Simulation summary

r2SCAN+rVV10 with HSE06 band edges predicts that Ti substituting for Mo (TiMo) in α-molybdenum(IV) telluride (atoms exchanged with reservoirs of the pure elements) (remark: not checked against measurements) has a formation energy with Fermi level in mid gap of -0.84 eV and a most stable charge with Fermi level in mid gap of -1 e.
r2SCAN with HSE06 band edges predicts that In substituting for C (InC) in zinc-blende carborundum (atoms exchanged with reservoirs of the pure elements) (remark: not converged with the cell's size; not checked against measurements) has a formation energy with Fermi level in mid gap of 8.99 eV and a most stable charge with Fermi level in mid gap of 2 e.
r2SCAN with HSE06 band edges gives Pb substituting for In (PbIn) in ordered In0.125Al0.875N (Cm, no. 8) (ordered compound, μ_i set to the pure elements) (remark: not checked against measurements) a formation energy with Fermi level in mid gap of 2.38 eV and a most stable charge with Fermi level in mid gap of 1 e.
HSE06 gives P substituting for B (PB) in zinc-blende boron nitride (atoms exchanged with reservoirs of the pure elements) (remark: not checked against measurements) a formation energy with Fermi level in mid gap of 6.20 eV, a most stable charge with Fermi level in mid gap of 2 e, a formation energy with Fermi level at valence band top (charge +2) of 0.41 eV, a formation energy with Fermi level at valence band top (charge +1) of 4.70 eV and a formation energy with Fermi level at valence band top (charge 0) of 9.06 eV.
r2SCAN with HSE06 band edges gives O substituting for N (ON) in wurtzite indium(III) nitride (atoms exchanged with reservoirs of the pure elements) (remark: an unsure finite-size correction; not checked against measurements) a formation energy with Fermi level in mid gap of -3.91 eV and a most stable charge with Fermi level in mid gap of 1 e.
r2SCAN with HSE06 band edges predicts that Fe substituting for Ti (FeTi) in tetragonal perovskite barium titanium oxide (atoms exchanged with reservoirs of the pure elements) (remark: the perfect host is probably unstable at 0 K; not checked against measurements) has a formation energy with Fermi level in mid gap of 5.92 eV and a most stable charge with Fermi level in mid gap of -1 e.
r2SCAN with HSE06 band edges predicts that Zr substituting for In (ZrIn) in IGZO (ZnInGaO4) (R3m, no. 160) (atoms exchanged with reservoirs of the pure elements) (remark: not checked against measurements) has a formation energy with Fermi level in mid gap of -5.83 eV and a most stable charge with Fermi level in mid gap of 1 e.
rev-vdW-DF2 with HSE06 band edges gives As substituting for Ta (AsTa) in tritantalum pentanitride (Ta3N5) (Cmcm, no. 63) (site 8f (6 N, ⟨d⟩ = 2.09 Å), chemical potentials of the pure elements) (remark: a lower state may be missing; not checked against measurements) a formation energy with Fermi level in mid gap of 5.51 eV and a most stable charge with Fermi level in mid gap of 0.00 e.
r2SCAN with HSE06 band edges predicts that Cu substituting for Pb (CuPb) in tetragonal perovskite lead titanium oxide (atoms exchanged with reservoirs of the pure elements) (remark: not checked against measurements) has a formation energy with Fermi level in mid gap of 1.81 eV and a most stable charge with Fermi level in mid gap of 0.00 e.
r2SCAN+rVV10 with HSE06 band edges predicts that a H interstitial (H_i) in cubic aluminium antimonide (atoms exchanged with reservoirs of the pure elements) (remark: not checked against measurements) has a formation energy with Fermi level in mid gap of 1.06 eV and a most stable charge with Fermi level in mid gap of -1 e.
HSE06 gives an Ag interstitial (Ag_i) in tetragonal rutile stannic oxide (atoms exchanged with reservoirs of the pure elements) (remark: a lower state may be missing; not checked against measurements) a formation energy with Fermi level in mid gap of 3.41 eV, a most stable charge with Fermi level in mid gap of 1 e, a formation energy with Fermi level at valence band top (charge +3) of 0.39 eV, a formation energy with Fermi level at valence band top (charge +2) of 0.72 eV and a formation energy with Fermi level at valence band top (charge +1) of 1.98 eV.
rev-vdW-DF2 with HSE06 band edges predicts that an Au interstitial (Au_i) in rutile (titania) (atoms exchanged with reservoirs of the pure elements) (remark: a lower state may be missing; not checked against measurements) has a formation energy with Fermi level in mid gap of 4.13 eV and a most stable charge with Fermi level in mid gap of 3 e.
rev-vdW-DF2 with HSE06 band edges predicts that Zr substituting for Mg (ZrMg) in ordered Mg0.125Zn0.875Se (F-43m, no. 216) (ordered compound, μ_i set to the pure elements) (remark: not checked against measurements) has a formation energy with Fermi level in mid gap of 1.06 eV and a most stable charge with Fermi level in mid gap of 2 e.
HSE06 gives vanadium substituting for Si in ordered Ge0.25Si0.75 (P-4m2, no. 115) (ordered alloy, Wyckoff 2g, site coordination 2 Si + 2 Ge, d_avg = 2.38 Å, all Δμ = 0 vs. the pure elements) (remark: a hybrid suits this metal reservoir poorly; not checked against measurements) a formation energy with Fermi level in mid gap of 1.80 eV, a most stable charge with Fermi level in mid gap of -1 e, a formation energy with Fermi level at valence band top (charge 0) of 2.18 eV and a formation energy with Fermi level at valence band top (charge -1) of 2.27 eV.
HSE06 gives a N interstitial (N_i) in zinc-blende indium(III) antimonide (atoms exchanged with reservoirs of the pure elements) (remark: an unsure finite-size correction; a lower state may be missing; not checked against measurements) a formation energy with Fermi level in mid gap of 3.29 eV, a most stable charge with Fermi level in mid gap of 0.00 e, a formation energy with Fermi level at valence band top (charge +1) of 3.13 eV and a formation energy with Fermi level at valence band top (charge 0) of 3.29 eV.
r2SCAN with HSE06 band edges predicts that Ce on Si's site in α-quartz SiO2 (P3221) (with the pure elements as reservoirs) (remark: not converged with the cell's size; not checked against measurements) has a formation energy with Fermi level in mid gap of 0.56 eV and a most stable charge with Fermi level in mid gap of 0.00 e.
r2SCAN with HSE06 band edges predicts that N substituting for O (NO) in cuprite dicopper oxide (atoms exchanged with reservoirs of the pure elements) (remark: not checked against measurements) has a formation energy with Fermi level in mid gap of 2.75 eV and a most stable charge with Fermi level in mid gap of -1 e.
rev-vdW-DF2 with HSE06 band edges predicts that a Ti interstitial (Ti_i) in tetraboron carbide (B4C) (Cm, no. 8) (atoms exchanged with reservoirs of the pure elements) (remark: a lower state may be missing; not checked against measurements) has a formation energy with Fermi level in mid gap of 4.51 eV and a most stable charge with Fermi level in mid gap of 0.00 e.
HSE06 predicts that Ni substituting for In (NiIn) in cubic indium(III) arsenide (F-43m, no. 216) (atoms exchanged with reservoirs of the pure elements) (remark: a hybrid suits this metal reservoir poorly; not checked against measurements) has a formation energy with Fermi level in mid gap of 1.45 eV, a most stable charge with Fermi level in mid gap of -1 e, a formation energy with Fermi level at valence band top (charge 0) of 1.48 eV and a formation energy with Fermi level at valence band top (charge -1) of 1.66 eV.
r2SCAN with HSE06 band edges + a polaron self-interaction correction predicts that P on C's site in Si2CN4 (Aea2) (with the pure elements as reservoirs) (remark: not converged with the cell's size; not checked against measurements) has a formation energy with Fermi level in mid gap of 0.63 eV and a most stable charge with Fermi level in mid gap of 0.00 e.
HSE06 gives La on Sc's site in cubic Sc2O3 (Ia-3) (on the 8a site with 6 O neighbours at a mean 2.12 Å, with the pure elements as reservoirs) (remark: a hybrid suits this metal reservoir poorly; not checked against measurements) a formation energy with Fermi level in mid gap of 1.85 eV, a most stable charge with Fermi level in mid gap of 0.00 e, a formation energy with Fermi level at valence band top (charge +1) of 1.40 eV and a formation energy with Fermi level at valence band top (charge 0) of 1.85 eV.
r2SCAN with HSE06 band edges predicts that S on O's site in Si2ON2 (Cmc21) (with the pure elements as reservoirs) (remark: not converged with the cell's size; not checked against measurements) has a formation energy with Fermi level in mid gap of 4.15 eV and a most stable charge with Fermi level in mid gap of 0.00 e.
rev-vdW-DF2 with HSE06 band edges gives Y substituting for Ga (YGa) in cubic gallium(III) antimonide (atoms exchanged with reservoirs of the pure elements) (remark: an unsure finite-size correction; not checked against measurements) a formation energy with Fermi level in mid gap of -0.20 eV and a most stable charge with Fermi level in mid gap of 0.00 e.
HSE06 gives Zr substituting for Ge (ZrGe) in cristobalite-like germanium(IV) selenide (I-42d, no. 122) (atoms exchanged with reservoirs of the pure elements) (remark: a hybrid suits this metal reservoir poorly; not checked against measurements) a formation energy with Fermi level in mid gap of -2.19 eV, a most stable charge with Fermi level in mid gap of 0.00 e, a formation energy with Fermi level at valence band top (charge 0) of -2.19 eV and a formation energy with Fermi level at valence band top (charge -2) of 1.47 eV.
r2SCAN with HSE06 band edges predicts that In substituting for Al (InAl) in CuAu-I Ga0.5Al0.5As (ordered compound, μ_i set to the pure elements) (remark: not checked against measurements) has a formation energy with Fermi level in mid gap of 0.62 eV and a most stable charge with Fermi level in mid gap of 0.00 e.
rev-vdW-DF2 with HSE06 band edges predicts that As substituting for Se (AsSe) in 2H-molybdenum(IV) selenide (atoms exchanged with reservoirs of the pure elements) (remark: not checked against measurements) has a formation energy with Fermi level in mid gap of 1.01 eV and a most stable charge with Fermi level in mid gap of -1 e.
r2SCAN with HSE06 band edges gives In substituting for Li (InLi) in ferroelectric LN (R3c, no. 161) (atoms exchanged with reservoirs of the pure elements) (remark: not checked against measurements) a formation energy with Fermi level in mid gap of 0.35 eV and a most stable charge with Fermi level in mid gap of 2 e.
rev-vdW-DF2 with HSE06 band edges predicts that Ga substituting for Al (GaAl) in alpha-aluminium oxide (atoms exchanged with reservoirs of the pure elements) (remark: not checked against measurements) has a formation energy with Fermi level in mid gap of 3.28 eV and a most stable charge with Fermi level in mid gap of 0.00 e.
r2SCAN+rVV10 with HSE06 band edges gives In substituting for Mo (InMo) in 2H-molybdenum(IV) sulfide (atoms exchanged with reservoirs of the pure elements) (remark: a lower state may be missing; not checked against measurements) a formation energy with Fermi level in mid gap of 4.89 eV and a most stable charge with Fermi level in mid gap of -1 e.
HSE06 predicts that a Li interstitial (Li_i) in zinc-blende indium(III) phosphide (atoms exchanged with reservoirs of the pure elements) (remark: a lower state may be missing; not checked against measurements) has a formation energy with Fermi level in mid gap of -0.88 eV, a most stable charge with Fermi level in mid gap of 1 e and a formation energy with Fermi level at valence band top (charge +1) of -1.58 eV.
rev-vdW-DF2 with HSE06 band edges predicts that interstitial Al in cubic Y2O3 (Ia-3) (with the pure elements as reservoirs) (remark: a lower state may be missing; an unsure finite-size correction; not checked against measurements) has a formation energy with Fermi level in mid gap of -0.17 eV and a most stable charge with Fermi level in mid gap of 3 e.
r2SCAN with HSE06 band edges predicts that Ge substituting for Zr (GeZr) in ferroelectric orthorhombic zirconium oxide (atoms exchanged with reservoirs of the pure elements) (remark: not checked against measurements) has a formation energy with Fermi level in mid gap of 6.95 eV and a most stable charge with Fermi level in mid gap of 0.00 e.